Computed values

| formula | system | functional | remark | result |
|---|---|---|---|---|
| the reaction CH3CH2I* → C2H5* + I* on Mo(110) precovered with 4.5 N(CH3)2 per nm² | 1.12 nm² cell | harmonic transition-state theory on optB88-vdW//rev-vdW-DF2 | the same calculation in rev-vdW-DF2 missed its lab check on clean surfaces' barriers; the program warned about an electronic state; the layer rearranges into a higher form than its reference, and a lower one may exist; the barrier may be too low, as DFT didn't follow the whole path | log10 of the forward rate constant in s⁻¹ (200 °C) 12.7; log10 of the forward rate constant in s⁻¹ (300 °C) 12.8; log10 of the forward rate constant in s⁻¹ (400 °C) 12.9 |
| the reaction CCCH2CHC(O)O* + O* → CCCH2CC(O)O* + OH* on Ir(100) | - | harmonic transition-state theory on rev-vdW-DF2 | this method missed its lab check on barriers | log10 of the forward rate constant in s⁻¹ (200 °C, per site at unit coverages) 1.6; log10 of the forward rate constant in s⁻¹ (300 °C, per site at unit coverages) 3.7; log10 of the forward rate constant in s⁻¹ (400 °C, per site at unit coverages) 5.2; log10 of the backward rate constant in s⁻¹ (300 °C, per site at unit coverages) 0.6 |
| the reaction NiCl2* + Al* → AlCl* + NiCl* on Al-terminated NiAl(100) | - | harmonic transition-state theory on RPBE//rev-vdW-DF2 | the saddle is only one stage's, and another may be higher; DFT didn't follow the whole path | log10 of the forward rate constant in s⁻¹ (200 °C, per site at unit coverages) 5.3; log10 of the forward rate constant in s⁻¹ (300 °C, per site at unit coverages) 6.7; log10 of the forward rate constant in s⁻¹ (400 °C, per site at unit coverages) 7.6; log10 of the backward rate constant in s⁻¹ (300 °C, per site at unit coverages) 4.5 |
| CH3CH(CH3)NCHCH* dissociation to CH3CH(CH3)N* + C2H2* on Ni2Al3(10-11)-Al | - | harmonic transition-state theory on RPBE//rev-vdW-DF2 | - | log10 of the forward rate constant in s⁻¹ (200 °C) -2.8; log10 of the forward rate constant in s⁻¹ (300 °C) 0.0; log10 of the forward rate constant in s⁻¹ (400 °C) 1.9; log10 of the backward rate constant in s⁻¹ (300 °C, per site at unit coverages) -2.6 |